When Y2FeC [Immm] is calculated with r²SCAN+rVV10 (remark: metallic, and in good metals electrons carry most of the heat), the bulk over shear modulus is 1.67, the longitudinal sound speed is 5.09 km/s, the transverse sound speed is 2.93 km/s, the mean sound speed is 3.26 km/s, the Debye temperature is 351 K and the minimum lattice thermal conductivity is 0.80 W/(m K).
We ran r²SCAN on Mg6Rh2Ir [P-3m1] and found that its plasma frequency is 4.85 eV, its rms Fermi velocity is 6.82 ×10⁵ m/s, its resistivity times mean free path is 15.1 ×10⁻¹⁶ Ω m², its lowest plasma frequency is 3.98 eV, its highest plasma frequency is 5.23 eV and its resistivity times mean free path along best axis is 13.4 ×10⁻¹⁶ Ω m².
When Cs3TbTm2Te6 [C2/m] is calculated with r²SCAN+rVV10 shifted to the HSE06 gap (remark: 4f levels left out), the calculated onset above band gap is 0.96 eV, the onset of direct absorption at 10 per μm is 2.94 eV, the direct absorption at 589 nm is 0.00 per μm and the efficiency of an ideal solar cell 0.5 μm thick by direct absorption is 4.1 %.
When V6CoPd [Pm-3] is calculated with r²SCAN, the mean Bader charge (V) is 0.57 e, the mean Bader charge (Co) is -1.50 e and the mean Bader charge (Pd) is -1.90 e.
When Na2NpI6 [R-3] is calculated with r²SCAN+rVV10, the quadrupole coupling size (I) is 223 MHz and the highest NQR line (I) is 66.9 MHz.
When MgZrTi2N [P4/mmm] is calculated with r²SCAN, the plasma frequency is 3.06 eV, the rms Fermi velocity is 2.95 ×10⁵ m/s, the resistivity times mean free path is 16.5 ×10⁻¹⁶ Ω m², the lowest plasma frequency is 2.91 eV, the highest plasma frequency is 3.34 eV and the resistivity times mean free path along best axis is 14.6 ×10⁻¹⁶ Ω m².
When Li2CaCeBr8 [P-1] is calculated with r²SCAN+rVV10 shifted to the HSE06 gap, the calculated onset above band gap is 0.15 eV, the onset of direct absorption at 10 per μm is 2.79 eV, the direct absorption at 589 nm is 0.00 per μm and the efficiency of an ideal solar cell 0.5 μm thick by direct absorption is 13.4 %.
We ran r²SCAN on Sr3Ca2Pt2 [C2/m] and found that its mean Bader basin volume (Sr) is 27.3 Å³, its mean Bader basin volume (Ca) is 23.6 Å³ and its mean Bader basin volume (Pt) is 52.0 Å³.
When Ca3PbTe4 [Pmmm] is calculated with HSE06, the calculated band gap is 2.14 eV.
When SrMg2Ag [Cmcm] is calculated with r²SCAN, the bulk modulus is 33 GPa.
When C14H16N2O6Zn [P21/c] is calculated with r²SCAN+rVV10, the hole density of states mass is 4.4 m_e, the effective density of valence states at 300 K is 2.3e+20 per cm³ and the distance to the next valence band is 0.01 eV.
When CrNi4Ru [C2/m] is calculated with r²SCAN, the mean Bader charge (Cr) is 0.87 e, the mean Bader charge (Ni) is -0.16 e and the mean Bader charge (Ru) is -0.23 e.
We ran r²SCAN+rVV10 on Rb2HfSb2O6 [C2/m] and found that its hole mass (at 12° from [101]) is 1.2 m_e, its hole mass (at 7° from [10−1]) is 1.3 m_e and its hole mass (along b) is 1.5 m_e.
When Sr6MnN5 [P6_3/mcm] is calculated with r²SCAN, the shear modulus is 32.8 GPa, the Young's modulus is 84.7 GPa, the Poisson ratio is 0.29, the density is 4.37 g/cm³, the hydrostatic bulk modulus is 68.0 GPa and the universal anisotropy index is 0.23.
When Bi2Se2ICl [P3m1] is calculated with r²SCAN shifted to the HSE06 gap + spin-orbit coupling, the calculated onset above band gap is 0.05 eV, the onset of direct absorption at 10 per μm is 1.74 eV, the direct absorption at 589 nm is 14 per μm and the efficiency of an ideal solar cell 0.5 μm thick by direct absorption is 26.7 %.
We ran r²SCAN on ordered Ga0.5Al0.5Se [I4/mcm] and found that its calculated least direct gap is 0.41 eV.